Calculated properties

## ZrAuIn (space group P-43m, no. 215)
SCAN results
average DOS within approximately ±0.4 eV of the Fermi level: 0.697 states/eV per atom

## Ta3NbFe4Co4Ga4 (space group P-43m), at 4 GPa
BEEF-vdW results
average DOS within approximately ±0.4 eV of the Fermi level: 0.555 states/eV per atom
spin polarisation near the Fermi level: 64.52 %
largest on-site spin moment: 0.586 Bohr magnetons

## Fe14AlGa (space group Cmmm)
HSE12 results
average DOS within approximately ±0.4 eV of the Fermi level: 0.287 states/eV per atom
spin polarisation near the Fermi level: -35.70 %
largest on-site spin moment: 3.010 Bohr magnetons

## Sb3Te4 (space group P6_3/m, no. 176)
r²SCAN+SOC results
average DOS within approximately ±0.4 eV of the Fermi level: 0.460 states/eV per atom

## Sn6Ge7Pb3 (space group Pm, no. 6)
r2SCAN results
average DOS within approximately ±0.4 eV of the Fermi level: 0.173 states/eV per atom

## NbP6O12 (space group R-3, no. 148), +2.4% isotropic strain within the (0001) plane
rVV10 results
average DOS within approximately ±0.4 eV of the Fermi level: 0.294 states/eV per atom

## Hf3Ti2Se9Te (space group P3m1), at 4.5 GPa
MS0 results
average DOS within approximately ±0.4 eV of the Fermi level: 0.212 states/eV per atom

## CoAg3Au2Sn8 (space group Pm, no. 6)
PBEsol results
average DOS within approximately ±0.4 eV of the Fermi level: 0.443 states/eV per atom

## InSnCu2 (space group P-3m1, no. 164), P-3m1 chemical order, 75% hetero-pairs
BEEF-vdW results
average DOS within approximately ±0.4 eV of the Fermi level: 0.348 states/eV per atom

## tetragonal pentatungsten trisilicide, +0.8% isotropic strain within the (110) plane
MS-B86bl results
average DOS within approximately ±0.4 eV of the Fermi level: 0.575 states/eV per atom

## Pt16BiSb (space group C2/m, no. 12)
HSEsol results
average DOS within approximately ±0.4 eV of the Fermi level: 0.719 states/eV per atom

## Cr2O (space group Pbcn, no. 60)
HSE06 results
average DOS within approximately ±0.4 eV of the Fermi level: 0.343 states/eV per atom

## Zr2TiCo2Si3 (space group Cmc2_1, no. 36), -1% isotropic strain within the (001) plane
HSE06 results
average DOS within approximately ±0.4 eV of the Fermi level: 0.500 states/eV per atom
E_strained − E_unstrained: 3.517 meV per atom
mean in-plane normal stress in the tension-positive convention: -4.013 GPa

## TiMoCo6 (space group P4/mmm, no. 123), P4/mmm chemical order, 67% hetero-pairs
PBEsol results
average DOS within approximately ±0.4 eV of the Fermi level: 1.058 states/eV per atom
energy relative to the Fm-3m ordering: -5.047 meV per atom

## SrCaPd2CuGe3 (space group P1, no. 1), +2% [001] uniaxial strain
BEEF-vdW results
average DOS within approximately ±0.4 eV of the Fermi level: 0.565 states/eV per atom

## Sr4WSnO8 (space group P4/mmm, no. 123)
WC results
average DOS within approximately ±0.4 eV of the Fermi level: 0.198 states/eV per atom

## TaNb2Co2Al7 (space group Cm), -0.75% uniaxial strain along [010]
LDA results
average DOS within approximately ±0.4 eV of the Fermi level: 0.670 states/eV per atom

## Mn4P3 (space group C2/m, no. 12), under an applied pressure of 6 GPa
HSE06 results
average DOS within approximately ±0.4 eV of the Fermi level: 0.351 states/eV per atom
spin polarisation near the Fermi level: -23.38 %
largest on-site spin moment: 3.489 Bohr magnetons

## Mg6Rh8ZnCd (space group Cmmm), on the lattice of Mg6Pt8ZnCd
PBEsol results
average DOS within approximately ±0.4 eV of the Fermi level: 0.971 states/eV per atom

## Ni9GeSb2 (space group P4/mmm, no. 123), -3% [001] uniaxial strain
r2SCAN results
average DOS within approximately ±0.4 eV of the Fermi level: 0.673 states/eV per atom
E_strained − E_unstrained: 5.952 meV per atom
uniaxial stress (tension positive): -5.010 GPa

## Au8Cd3 (space group C2/m, no. 12)
r²SCAN+SOC results
average DOS within approximately ±0.4 eV of the Fermi level: 0.280 states/eV per atom

## W2Co2Ni3 (space group Cmmm, no. 65), ferromagnetic alignment
LDA results
average DOS within approximately ±0.4 eV of the Fermi level: 1.159 states/eV per atom
spin polarisation near the Fermi level: -14.61 %
largest on-site spin moment: 1.161 Bohr magnetons

## Ca2CoAu3 (space group C2/m, no. 12)
HSE06 results
average DOS within approximately ±0.4 eV of the Fermi level: 0.380 states/eV per atom
largest on-site spin moment: 2.058 Bohr magnetons

## TiNb2AlC2 (space group P6_3/mmc, no. 194)
r²SCAN+SOC results
average DOS within approximately ±0.4 eV of the Fermi level: 0.289 states/eV per atom